Simulation summary

## InGaAl3Sb5 (Imm2)
DFT-r2SCAN results
heat of formation: -0.2 eV per atom

## Ir4Cu (I4/m)
DFT-r2SCAN results
volume: 14 Å³ per atom

## ZrZnIn2 (P4/mmm)
DFT-r2SCAN results
heat of formation: -0.4 eV per atom

## RbBiO2 (C2/c)
SevenNet-0 (machine-learned potential) results
heat of formation: -1.4 eV per atom